Ti at the Σ5 [001] symmetric tilt grain boundary with (210) boundary plane in fcc Rh, substituting for Rh, 6.19 solute atoms per nm²
functional: r2SCAN
closest Ti-Rh approach: 2.55 angstrom
q_Bader(Ti solute): 1.54 e
GB expansion along the plane normal, referenced to the clean GB: 0.01 angstrom